Computed values

Cs2MnF6 (P-3m1), biaxially strained by +1% in the (0001) plane by hybrid DFT (HSE06) → largest local magnetic moment (spin contribution) 2.887 μB